Relaxed structures from a DFT study of P substituting for Si at the coincidence interface of Si-terminated NiSi2(111) with Si-terminated 3C-SiC(111)

They can include metastable forms and reference structures, such as a clean host or a free molecule. Learned potentials proposed many of the starting structures, and made any amorphous part.

A periodic cell (C52Ni36PSi123), relaxed in r2SCAN with the first 53 atoms held:
212
Lattice="11.424 0 0 -5.712 9.8935 0 0 0 22.908" pbc="T T T"
Ni 3.898 2.085 0.01
Ni 7.672 2.325 0.01
Ni 5.577 5.473 0.01
Ni 0.246 2.235 0.47
Ni -3.891 8.561 0.47
Ni 3.656 8.981 0.47
Ni -1.801 5.4 0.63
Ni 1.938 5.625 0.63
Ni -0.126 8.751 0.63
Si 2.005 0.93 0.915
Si 9.618 1.262 0.915
Si 5.524 7.69 0.915
Si 5.745 1.11 0.989
Si 3.809 4.361 0.989
Si 7.593 4.412 0.989
Si 0.129 4.414 1.189
Si -1.945 7.572 1.189
Si 1.827 7.79 1.189
Si -5.708 9.89 19.834
Si 3.042 0.821 20.099
Si 6.178 1.5 20.095
Si 9.194 2.215 20.099
Si 0.776 2.957 20.073
Si 3.931 3.791 20.095
Si 7.038 4.592 20.095
Si -1.379 5.365 20.126
Si 1.758 6.009 20.126
Si 4.911 6.846 20.099
Si -3.531 7.741 20.073
Si -0.368 8.403 20.126
Si 2.766 9.079 20.073
C 9.785 0.465 20.57
C 1.231 1.185 20.57
C 6.131 8.233 20.57
C 4.431 2.074 20.747
C 7.415 2.792 20.747
C -1.005 3.548 20.674
C 2.133 4.172 20.678
C 5.301 5.017 20.747
C -3.157 5.958 20.678
C 0.004 6.592 20.711
C 3.144 7.24 20.674
C -2.128 8.987 20.674
C 1.035 9.646 20.678
Si -5.708 9.89 22.236
Si 5.716 3.294 22.285
Si -1.512 3.404 22.504
Si 1.989 3.573 22.499
Si -3.604 6.383 22.499
Si 3.522 6.873 22.504
Si -1.999 9.499 22.504
Si 1.626 9.821 22.499
Si 0.004 6.592 22.613
Si 3.829 2.177 2.429
Si 7.631 2.227 2.43
Si 5.688 5.493 2.429
Si 0.048 2.211 2.699
Si -3.821 8.757 2.696
Si 3.785 8.834 2.696
Si -1.858 5.474 2.825
Si 1.906 5.541 2.825
Si -0.032 8.772 2.822
Ni 5.735 1.142 3.333
Ni 3.838 4.358 3.338
Ni 7.575 4.393 3.338
Ni 1.998 1.103 3.381
Ni 9.479 1.183 3.384
Ni 5.668 7.617 3.379
Ni 0.042 4.39 3.588
Ni -1.926 7.669 3.564
Ni 1.898 7.731 3.568
Si 0.004 0.003 4.061
Si 5.716 3.297 4.09
Si 7.612 0.044 4.205
Si -1.905 3.326 4.218
Si 1.952 3.283 4.226
Si 3.789 6.577 4.205
Si 7.586 6.568 4.206
Si -1.876 9.886 4.199
Si 0.004 6.6 4.337
Si 1.928 1.117 5.745
Si 5.696 1.114 5.674
Si 9.505 1.125 5.748
Si 3.826 4.418 5.685
Si 7.634 4.388 5.685
Si 5.71 7.681 5.737
Si 0.041 4.389 5.887
Si -1.92 7.681 5.858
Si 1.904 7.73 5.863
Ni 0.003 0.01 6.324
Ni 5.723 3.309 6.375
Ni 7.544 0.015 6.542
Ni 3.775 6.611 6.541
Ni -1.893 9.865 6.525
Ni -1.875 3.331 6.56
Ni 1.97 3.355 6.582
Ni -3.773 6.54 6.551
Ni 0.006 6.612 6.684
Si 3.863 2.184 7.192
Si 7.611 2.233 7.183
Si 5.692 5.483 7.153
Si 0.056 2.12 7.339
Si -3.908 8.797 7.317
Si 3.857 8.884 7.323
Si -1.879 5.489 7.444
Si -0.026 8.804 7.449
Si 1.915 5.529 7.453
Si 5.721 3.334 8.707
Si -2.011 9.772 8.842
Si 7.539 0.053 8.881
Si -1.802 3.299 8.894
Si 2.025 3.348 8.931
Si 7.63 6.495 8.903
Si 3.759 6.713 8.877
Si 0.006 6.626 9.034
Ni 3.949 2.123 9.411
Ni 7.589 2.274 9.4
Ni 5.639 5.469 9.361
Ni 0.184 2.207 9.65
Ni -3.911 8.646 9.628
Ni 3.726 8.957 9.634
Ni -1.798 5.403 9.85
Ni 1.955 5.659 9.863
Ni -0.15 8.827 9.876
Si 0.003 0.005 10.32
Si 2.185 1.025 10.323
P 5.805 1.21 10.343
Si 9.456 1.378 10.327
Si 3.878 4.316 10.273
Si 7.508 4.407 10.274
Si 5.516 7.499 10.322
Si 0.186 4.331 10.458
Si -2.071 7.599 10.468
Si 1.886 7.914 10.459
Si -1.342 5.301 12.427
Si 1.793 6.062 12.422
Si -0.447 8.395 12.436
Si 2.99 0.82 12.585
Si 6.117 1.482 12.602
Si 9.22 2.165 12.586
Si 0.79 3.118 12.57
Si 3.957 3.852 12.579
Si 7.078 4.544 12.583
Si 4.94 6.888 12.583
Si -3.396 7.644 12.579
Si 2.614 9.005 12.573
Si -5.708 9.888 12.65
C 0.004 6.589 13.045
C 9.638 0.405 13.212
C 1.256 1.337 13.212
C 4.367 2.054 13.155
C 7.46 2.734 13.157
C -0.967 3.526 13.172
C 2.184 4.318 13.165
C 5.324 5.085 13.166
C -3.049 5.837 13.169
C 3.14 7.28 13.17
C 6.253 8.133 13.213
C -2.166 8.962 13.18
C 0.874 9.613 13.165
Si 0.004 6.59 14.997
Si 9.649 0.457 15.088
Si 1.294 1.303 15.088
Si 4.381 2.039 15.077
Si 7.468 2.762 15.077
Si -0.92 3.546 15.058
Si 2.185 4.318 15.066
Si 5.298 5.077 15.078
Si -3.054 5.838 15.069
Si 3.101 7.312 15.057
Si 6.203 8.116 15.089
Si -2.172 8.912 15.063
Si 0.879 9.615 15.071
C 4.847 0.265 15.69
C 7.901 0.984 15.691
C -0.48 1.778 15.653
C 2.625 2.553 15.688
C 5.716 3.293 15.682
C 8.772 4.054 15.687
C 0.415 4.819 15.654
C 3.527 5.559 15.688
C 6.623 6.34 15.692
C -1.735 7.119 15.657
C 1.331 7.832 15.654
C 4.412 8.576 15.653
C -3.923 9.416 15.655
Si -0.476 1.775 17.529
Si 4.414 8.583 17.529
Si -3.927 9.415 17.53
Si 4.841 0.261 17.59
Si 7.909 0.981 17.585
Si 2.617 2.551 17.584
Si 5.716 3.293 17.59
Si 8.779 4.052 17.588
Si 0.414 4.818 17.573
Si 3.526 5.567 17.588
Si 6.622 6.349 17.585
Si -1.736 7.122 17.574
Si 1.334 7.833 17.574
C -5.709 9.889 18.006
C 3.086 0.796 18.187
C 6.154 1.515 18.202
C 9.193 2.265 18.186
C 0.826 3.035 18.165
C 3.956 3.804 18.201
C 7.038 4.562 18.201
C -1.34 5.342 18.206
C 1.757 6.053 18.206
C 4.868 6.819 18.186
C -3.487 7.658 18.167
C -0.406 8.38 18.206
C 2.673 9.081 18.166

A periodic cell (C52Ni36PSi123), relaxed in r2SCAN with the first 53 atoms held:
212
Lattice="11.424 0 0 -5.712 9.8935 0 0 0 22.908" pbc="T T T"
Ni 3.898 2.085 0.01
Ni 7.672 2.325 0.01
Ni 5.577 5.473 0.01
Ni 0.246 2.235 0.47
Ni -3.891 8.561 0.47
Ni 3.656 8.981 0.47
Ni -1.801 5.4 0.63
Ni 1.938 5.625 0.63
Ni -0.126 8.751 0.63
Si 2.005 0.93 0.915
Si 9.618 1.262 0.915
Si 5.524 7.69 0.915
Si 5.745 1.11 0.989
Si 3.809 4.361 0.989
Si 7.593 4.412 0.989
Si 0.129 4.414 1.189
Si -1.945 7.572 1.189
Si 1.827 7.79 1.189
Si -5.708 9.89 19.834
Si 3.042 0.821 20.099
Si 6.178 1.5 20.095
Si 9.194 2.215 20.099
Si 0.776 2.957 20.073
Si 3.931 3.791 20.095
Si 7.038 4.592 20.095
Si -1.379 5.365 20.126
Si 1.758 6.009 20.126
Si 4.911 6.846 20.099
Si -3.531 7.741 20.073
Si -0.368 8.403 20.126
Si 2.766 9.079 20.073
C 9.785 0.465 20.57
C 1.231 1.185 20.57
C 6.131 8.233 20.57
C 4.431 2.074 20.747
C 7.415 2.792 20.747
C -1.005 3.548 20.674
C 2.133 4.172 20.678
C 5.301 5.017 20.747
C -3.157 5.958 20.678
C 0.004 6.592 20.711
C 3.144 7.24 20.674
C -2.128 8.987 20.674
C 1.035 9.646 20.678
Si -5.708 9.89 22.236
Si 5.716 3.294 22.285
Si -1.512 3.404 22.504
Si 1.989 3.573 22.499
Si -3.604 6.383 22.499
Si 3.522 6.873 22.504
Si -1.999 9.499 22.504
Si 1.626 9.821 22.499
Si 0.004 6.592 22.613
Si 3.83 2.173 2.432
Si 7.629 2.223 2.432
Si 5.686 5.489 2.43
Si 0.046 2.201 2.696
Si -3.824 8.751 2.696
Si 3.785 8.826 2.696
Si -1.864 5.472 2.823
Si 1.907 5.536 2.823
Si -0.034 8.768 2.823
Ni 5.734 1.135 3.342
Ni 3.836 4.354 3.342
Ni 7.572 4.389 3.341
Ni 1.996 1.096 3.384
Ni 9.476 1.173 3.384
Ni 5.669 7.612 3.385
Ni 0.037 4.383 3.567
Ni -1.929 7.665 3.567
Ni 1.898 7.725 3.569
Si 5.714 3.291 4.093
Si 5.713 9.888 4.068
Si 7.611 0.034 4.213
Si -1.905 3.319 4.208
Si 1.944 3.278 4.214
Si 3.789 6.574 4.209
Si 7.586 6.564 4.213
Si -1.878 9.878 4.208
Si 0.002 6.59 4.325
Si 1.927 1.105 5.743
Si 5.697 1.097 5.688
Si 9.506 1.111 5.744
Si 3.821 4.411 5.688
Si 7.63 4.38 5.688
Si 5.713 7.672 5.744
Si 0.031 4.385 5.861
Si -1.921 7.674 5.861
Si 1.903 7.721 5.862
Ni -5.709 9.892 6.336
Ni 5.717 3.296 6.382
Ni -1.869 3.322 6.545
Ni 3.775 6.607 6.546
Ni -1.893 9.851 6.545
Ni 7.55 0 6.562
Ni 1.946 3.353 6.561
Ni -3.771 6.532 6.562
Ni 0.004 6.593 6.66
Si 3.844 2.184 7.157
Si 7.614 2.229 7.157
Si 5.691 5.471 7.156
Si 0.052 2.111 7.338
Si -3.904 8.792 7.338
Si 3.86 8.876 7.34
Si -1.875 5.478 7.441
Si 1.909 5.522 7.439
Si -0.023 8.777 7.441
Si 5.714 3.295 8.733
Si 7.537 0.038 8.909
Si -1.782 3.277 8.876
Si 1.983 3.344 8.907
Si 7.625 6.501 8.908
Si 3.766 6.705 8.877
Si -1.975 9.796 8.876
Si 0.004 6.592 9.012
Ni 3.887 2.154 9.361
Ni 7.616 2.283 9.361
Ni 5.642 5.449 9.36
Ni 0.176 2.134 9.677
Ni -3.943 8.67 9.678
Ni 3.774 8.972 9.681
Ni 1.957 5.64 9.85
Ni -1.795 5.375 9.853
Ni -0.152 8.759 9.854
Si 2.213 1.049 10.342
Si 5.766 1.2 10.276
Si 9.408 1.384 10.343
Si 3.875 4.297 10.275
Si 7.503 4.388 10.275
Si 5.522 7.45 10.342
P -5.709 9.889 10.368
Si 0.191 4.295 10.457
Si -2.08 7.578 10.457
Si 1.895 7.9 10.459
Si -1.347 5.308 12.425
Si 1.793 6.066 12.424
Si -0.432 8.405 12.424
Si 3 0.824 12.595
Si 6.116 1.49 12.585
Si 9.215 2.177 12.596
Si 0.788 3.13 12.57
Si 3.954 3.852 12.585
Si 7.08 4.542 12.586
Si 4.936 6.883 12.595
Si -3.386 7.645 12.571
Si 2.613 9.003 12.569
Si -5.707 9.89 12.658
C 0.004 6.593 13.041
C 9.647 0.407 13.201
C 1.251 1.335 13.2
C 4.363 2.061 13.17
C 7.462 2.739 13.171
C -0.968 3.533 13.175
C 2.183 4.323 13.17
C 5.325 5.084 13.171
C -3.051 5.841 13.171
C 3.142 7.281 13.175
C 6.253 8.142 13.201
C -2.159 8.964 13.175
C 0.882 9.615 13.17
Si 0.004 6.592 14.995
Si 9.652 0.459 15.087
Si 1.293 1.305 15.087
Si 4.381 2.042 15.081
Si 7.469 2.765 15.081
Si -0.92 3.551 15.06
Si 2.184 4.321 15.069
Si 5.299 5.077 15.081
Si -3.053 5.84 15.069
Si 3.101 7.312 15.06
Si 6.205 8.12 15.087
Si -2.167 8.914 15.06
Si 0.882 9.616 15.069
C 4.849 0.266 15.69
C 7.905 0.984 15.688
C -0.48 1.78 15.652
C 2.622 2.554 15.688
C 5.716 3.295 15.687
C 8.773 4.058 15.691
C 0.415 4.823 15.656
C 3.527 5.56 15.69
C 6.623 6.345 15.689
C -1.734 7.121 15.656
C 1.332 7.833 15.655
C 4.414 8.579 15.652
C -3.921 9.418 15.652
Si -0.476 1.777 17.529
Si 4.415 8.584 17.529
Si -3.926 9.416 17.529
Si 4.842 0.262 17.589
Si 7.911 0.981 17.584
Si 2.615 2.551 17.585
Si 5.716 3.295 17.592
Si 8.78 4.054 17.59
Si 0.413 4.82 17.574
Si 3.526 5.568 17.59
Si 6.623 6.352 17.585
Si -1.735 7.124 17.574
Si 1.334 7.833 17.574
C -5.708 9.89 18.005
C 3.087 0.797 18.186
C 6.155 1.515 18.201
C 9.194 2.266 18.186
C 0.825 3.036 18.166
C 3.956 3.804 18.201
C 7.038 4.564 18.201
C -1.339 5.344 18.207
C 1.757 6.053 18.207
C 4.868 6.82 18.186
C -3.487 7.66 18.166
C -0.406 8.38 18.207
C 2.674 9.082 18.166

A periodic cell (C52Ni36PSi123), relaxed in r2SCAN with the first 53 atoms held:
212
Lattice="11.424 0 0 -5.712 9.8935 0 0 0 22.908" pbc="T T T"
Ni 3.898 2.085 0.01
Ni 7.672 2.325 0.01
Ni 5.577 5.473 0.01
Ni 0.246 2.235 0.47
Ni -3.891 8.561 0.47
Ni 3.656 8.981 0.47
Ni -1.801 5.4 0.63
Ni 1.938 5.625 0.63
Ni -0.126 8.751 0.63
Si 2.005 0.93 0.915
Si 9.618 1.262 0.915
Si 5.524 7.69 0.915
Si 5.745 1.11 0.989
Si 3.809 4.361 0.989
Si 7.593 4.412 0.989
Si 0.129 4.414 1.189
Si -1.945 7.572 1.189
Si 1.827 7.79 1.189
Si -5.708 9.89 19.834
Si 3.042 0.821 20.099
Si 6.178 1.5 20.095
Si 9.194 2.215 20.099
Si 0.776 2.957 20.073
Si 3.931 3.791 20.095
Si 7.038 4.592 20.095
Si -1.379 5.365 20.126
Si 1.758 6.009 20.126
Si 4.911 6.846 20.099
Si -3.531 7.741 20.073
Si -0.368 8.403 20.126
Si 2.766 9.079 20.073
C 9.785 0.465 20.57
C 1.231 1.185 20.57
C 6.131 8.233 20.57
C 4.431 2.074 20.747
C 7.415 2.792 20.747
C -1.005 3.548 20.674
C 2.133 4.172 20.678
C 5.301 5.017 20.747
C -3.157 5.958 20.678
C 0.004 6.592 20.711
C 3.144 7.24 20.674
C -2.128 8.987 20.674
C 1.035 9.646 20.678
Si -5.708 9.89 22.236
Si 5.716 3.294 22.285
Si -1.512 3.404 22.504
Si 1.989 3.573 22.499
Si -3.604 6.383 22.499
Si 3.522 6.873 22.504
Si -1.999 9.499 22.504
Si 1.626 9.821 22.499
Si 0.004 6.592 22.613
Si 3.832 2.174 2.429
Si 7.631 2.223 2.433
Si 5.691 5.488 2.429
Si 0.047 2.201 2.696
Si -3.82 8.751 2.696
Si 3.789 8.825 2.696
Si -1.866 5.473 2.825
Si 1.911 5.535 2.823
Si -0.033 8.771 2.823
Ni 5.734 1.14 3.344
Ni 3.845 4.354 3.336
Ni 1.999 1.098 3.38
Ni 9.48 1.172 3.382
Ni 7.574 4.385 3.351
Ni 5.675 7.609 3.385
Ni 0.037 4.385 3.563
Ni -1.927 7.668 3.572
Ni 1.9 7.725 3.564
Si 5.715 3.291 4.114
Si -5.707 9.887 4.061
Si 7.612 0.037 4.208
Si -1.901 3.316 4.213
Si 1.951 3.283 4.203
Si 3.793 6.572 4.203
Si 7.59 6.561 4.221
Si -1.875 9.881 4.211
Si 0.004 6.591 4.325
Si 1.935 1.105 5.737
Si 5.694 1.103 5.694
Si 9.514 1.104 5.744
Si 3.833 4.41 5.68
Si 7.63 4.368 5.7
Si 5.722 7.663 5.747
Si 0.033 4.384 5.856
Si -1.922 7.673 5.869
Si 1.907 7.723 5.856
Ni -5.699 9.882 6.322
Ni 5.711 3.292 6.417
Ni 7.55 0.004 6.55
Ni 1.956 3.361 6.534
Ni 3.78 6.603 6.535
Ni -1.858 3.31 6.552
Ni -3.763 6.521 6.573
Ni -1.891 9.851 6.551
Ni 0.008 6.589 6.662
Si 3.832 2.178 7.184
Si 7.619 2.224 7.168
Si 5.69 5.474 7.169
Si 0.073 2.098 7.329
Si -3.898 8.787 7.342
Si 3.86 8.871 7.323
Si 1.915 5.535 7.434
Si -0.018 8.775 7.44
Si -1.864 5.464 7.452
Si 5.706 3.281 8.769
Si 7.517 0.032 8.901
Si -1.759 3.263 8.885
Si 2 3.426 8.868
Si 7.643 6.485 8.92
Si 3.771 6.694 8.871
Si -1.964 9.806 8.876
Si 0.001 6.602 9.016
Ni 3.842 2.151 9.4
Ni 7.632 2.265 9.373
Ni 5.652 5.452 9.376
Ni 0.254 2.143 9.636
Ni 3.723 8.929 9.63
Ni -3.87 8.654 9.67
Ni -1.764 5.343 9.872
Ni 1.953 5.671 9.858
Ni -0.173 8.771 9.861
Si 5.765 1.201 10.279
Si 9.464 1.354 10.324
Si 3.865 4.318 10.284
Si 7.521 4.376 10.276
Si 5.516 7.484 10.328
Si 5.71 9.865 10.319
P 2.223 0.961 10.371
Si 0.227 4.274 10.457
Si -2.051 7.533 10.47
Si 1.874 7.911 10.461
Si -1.352 5.309 12.422
Si 1.793 6.069 12.425
Si -0.433 8.404 12.422
Si 2.987 0.819 12.607
Si 6.117 1.488 12.584
Si 9.22 2.17 12.583
Si 0.795 3.133 12.577
Si 3.949 3.857 12.586
Si 7.079 4.54 12.584
Si 4.939 6.886 12.589
Si -3.396 7.638 12.574
Si 2.613 9.009 12.574
Si -5.709 9.887 12.647
C 0.002 6.592 13.042
C 9.64 0.409 13.21
C 1.26 1.341 13.202
C 4.354 2.057 13.156
C 7.464 2.737 13.166
C -0.966 3.533 13.171
C 2.183 4.329 13.177
C 5.324 5.083 13.168
C -3.054 5.837 13.173
C 3.141 7.284 13.171
C 6.253 8.132 13.213
C -2.166 8.965 13.165
C 0.878 9.614 13.171
Si 0.003 6.592 14.995
Si 9.649 0.459 15.087
Si 1.294 1.307 15.086
Si 4.377 2.041 15.078
Si 7.47 2.763 15.078
Si -0.921 3.551 15.057
Si 2.184 4.324 15.073
Si 5.298 5.078 15.079
Si -3.055 5.838 15.071
Si 3.101 7.314 15.058
Si 6.204 8.117 15.089
Si -2.171 8.914 15.059
Si 0.88 9.617 15.07
C -0.48 1.781 15.649
C 4.846 0.266 15.688
C 7.902 0.985 15.691
C 2.622 2.557 15.691
C 5.714 3.293 15.681
C 8.772 4.056 15.69
C 0.414 4.823 15.656
C 3.527 5.562 15.691
C 6.622 6.341 15.694
C -1.736 7.122 15.653
C 1.33 7.833 15.655
C 4.413 8.579 15.653
C -3.922 9.418 15.652
Si -0.476 1.777 17.528
Si 4.414 8.584 17.529
Si -3.927 9.416 17.529
Si 4.84 0.262 17.589
Si 7.909 0.981 17.585
Si 2.615 2.552 17.586
Si 5.715 3.293 17.59
Si 8.78 4.053 17.589
Si 0.412 4.821 17.574
Si 3.527 5.569 17.59
Si 6.622 6.35 17.586
Si -1.736 7.125 17.573
Si 1.334 7.833 17.574
C -5.708 9.89 18.006
C 3.086 0.797 18.186
C 6.153 1.515 18.201
C 9.194 2.265 18.186
C 0.825 3.036 18.166
C 3.956 3.805 18.202
C 7.037 4.562 18.201
C -1.341 5.344 18.206
C 1.757 6.053 18.207
C 4.868 6.821 18.187
C -3.487 7.659 18.166
C -0.407 8.38 18.206
C 2.673 9.082 18.166

A periodic cell (C52Ni36PSi123), relaxed in r2SCAN with the first 53 atoms held:
212
Lattice="11.424 0 0 -5.712 9.8935 0 0 0 22.908" pbc="T T T"
Ni 3.898 2.085 0.01
Ni 7.672 2.325 0.01
Ni 5.577 5.473 0.01
Ni 0.246 2.235 0.47
Ni -3.891 8.561 0.47
Ni 3.656 8.981 0.47
Ni -1.801 5.4 0.63
Ni 1.938 5.625 0.63
Ni -0.126 8.751 0.63
Si 2.005 0.93 0.915
Si 9.618 1.262 0.915
Si 5.524 7.69 0.915
Si 5.745 1.11 0.989
Si 3.809 4.361 0.989
Si 7.593 4.412 0.989
Si 0.129 4.414 1.189
Si -1.945 7.572 1.189
Si 1.827 7.79 1.189
Si -5.708 9.89 19.834
Si 3.042 0.821 20.099
Si 6.178 1.5 20.095
Si 9.194 2.215 20.099
Si 0.776 2.957 20.073
Si 3.931 3.791 20.095
Si 7.038 4.592 20.095
Si -1.379 5.365 20.126
Si 1.758 6.009 20.126
Si 4.911 6.846 20.099
Si -3.531 7.741 20.073
Si -0.368 8.403 20.126
Si 2.766 9.079 20.073
C 9.785 0.465 20.57
C 1.231 1.185 20.57
C 6.131 8.233 20.57
C 4.431 2.074 20.747
C 7.415 2.792 20.747
C -1.005 3.548 20.674
C 2.133 4.172 20.678
C 5.301 5.017 20.747
C -3.157 5.958 20.678
C 0.004 6.592 20.711
C 3.144 7.24 20.674
C -2.128 8.987 20.674
C 1.035 9.646 20.678
Si -5.708 9.89 22.236
Si 5.716 3.294 22.285
Si -1.512 3.404 22.504
Si 1.989 3.573 22.499
Si -3.604 6.383 22.499
Si 3.522 6.873 22.504
Si -1.999 9.499 22.504
Si 1.626 9.821 22.499
Si 0.004 6.592 22.613
Si 3.819 2.178 2.432
Si 7.621 2.228 2.428
Si 5.678 5.495 2.431
Si 0.028 2.206 2.698
Si -3.836 8.758 2.695
Si 3.773 8.837 2.697
Si -1.877 5.474 2.822
Si 1.895 5.542 2.824
Si -0.043 8.776 2.821
Ni 5.725 1.145 3.334
Ni 3.827 4.361 3.341
Ni 7.559 4.391 3.342
Ni 1.979 1.103 3.382
Ni 9.458 1.181 3.397
Ni 5.655 7.621 3.386
Ni 0.025 4.388 3.569
Ni -1.94 7.671 3.559
Ni 1.887 7.733 3.564
Si 11.409 0.004 4.072
Si 5.701 3.296 4.104
Si 7.592 0.04 4.223
Si -1.919 3.328 4.22
Si 1.933 3.285 4.212
Si 3.775 6.582 4.208
Si 7.571 6.57 4.2
Si -1.889 9.889 4.19
Si -0.011 6.598 4.32
Si 1.894 1.121 5.744
Si 5.676 1.114 5.678
Si 3.805 4.418 5.686
Si 7.604 4.386 5.69
Si 5.687 7.689 5.746
Si 9.47 1.123 5.762
Si -1.942 7.688 5.848
Si 0.008 4.388 5.863
Si 1.883 7.729 5.858
Ni 11.393 0.016 6.34
Ni 5.694 3.303 6.401
Ni 7.627 6.546 6.538
Ni 3.755 6.615 6.542
Ni -1.916 9.873 6.51
Ni 7.502 0.001 6.575
Ni -1.898 3.339 6.562
Ni 1.929 3.362 6.558
Ni -0.015 6.601 6.651
Si 3.817 2.191 7.165
Si 7.59 2.231 7.174
Si 5.671 5.485 7.159
Si -3.923 8.806 7.311
Si 0.031 2.134 7.353
Si -1.907 5.5 7.433
Si 1.893 5.529 7.436
Si 3.825 8.881 7.351
Si -0.078 8.776 7.47
Si 5.696 3.313 8.752
Si -1.998 9.865 8.828
Si 7.467 0.036 8.922
Si -1.833 3.313 8.901
Si 1.964 3.373 8.914
Si 7.581 6.518 8.877
Si 3.738 6.703 8.879
Si -0.006 6.581 8.99
Ni 3.859 2.182 9.371
Ni 7.588 2.27 9.381
Ni 5.63 5.479 9.365
Ni -3.908 8.678 9.6
Ni 0.138 2.234 9.674
Ni 3.664 8.941 9.68
Ni -1.862 5.432 9.83
Ni 1.938 5.637 9.844
Ni -0.293 8.71 9.925
Si 11.404 0.011 10.313
Si 2.156 1.054 10.329
Si 5.715 1.175 10.284
Si 9.422 1.375 10.333
Si 3.859 4.323 10.275
Si 7.474 4.394 10.269
Si 5.487 7.513 10.321
Si 0.131 4.368 10.473
P -2.218 7.546 10.514
Si 1.795 7.884 10.472
Si 1.796 6.07 12.422
Si -0.407 8.413 12.428
Si -1.312 5.28 12.456
Si 2.997 0.825 12.579
Si 6.118 1.488 12.586
Si 9.218 2.163 12.594
Si 0.794 3.107 12.569
Si 3.958 3.851 12.582
Si 7.084 4.535 12.585
Si 4.946 6.884 12.582
Si -3.372 7.628 12.604
Si 2.628 9.011 12.569
Si -5.7 9.887 12.645
C 0.009 6.595 13.047
C 9.65 0.405 13.217
C 1.263 1.331 13.216
C 4.364 2.059 13.167
C 7.466 2.736 13.169
C -0.958 3.513 13.186
C 2.183 4.32 13.16
C 5.33 5.083 13.166
C -3.033 5.825 13.168
C 3.149 7.283 13.167
C 6.269 8.126 13.203
C -2.146 8.956 13.162
C 0.895 9.618 13.176
Si 0.01 6.593 15
Si 9.657 0.457 15.091
Si 1.3 1.301 15.09
Si 4.383 2.041 15.078
Si 7.473 2.761 15.081
Si -0.913 3.541 15.067
Si 2.187 4.317 15.065
Si 5.303 5.075 15.077
Si -3.045 5.831 15.074
Si 3.107 7.312 15.054
Si 6.213 8.114 15.086
Si -2.16 8.911 15.057
Si 0.89 9.617 15.072
C 4.853 0.265 15.687
C 7.909 0.984 15.696
C -0.473 1.775 15.659
C 2.627 2.554 15.691
C 5.72 3.293 15.685
C 8.778 4.052 15.692
C 0.42 4.82 15.656
C 3.531 5.558 15.685
C 6.63 6.338 15.69
C -1.73 7.119 15.656
C 1.338 7.833 15.656
C 4.421 8.575 15.651
C -3.913 9.413 15.651
Si -0.472 1.774 17.532
Si 4.419 8.581 17.528
Si -3.922 9.414 17.529
Si 4.844 0.261 17.588
Si 7.913 0.98 17.587
Si 2.619 2.551 17.585
Si 5.718 3.293 17.591
Si 8.783 4.051 17.591
Si 0.417 4.819 17.575
Si 3.529 5.567 17.587
Si 6.626 6.348 17.585
Si -1.733 7.123 17.575
Si 1.338 7.832 17.574
C -5.704 9.887 18.006
C 3.089 0.796 18.186
C 6.156 1.514 18.202
C 9.196 2.264 18.188
C 0.828 3.035 18.167
C 3.958 3.804 18.202
C 7.04 4.562 18.203
C -1.337 5.342 18.207
C 1.76 6.053 18.207
C 4.871 6.818 18.186
C -3.484 7.657 18.167
C -0.403 8.379 18.206
C 2.677 9.081 18.166
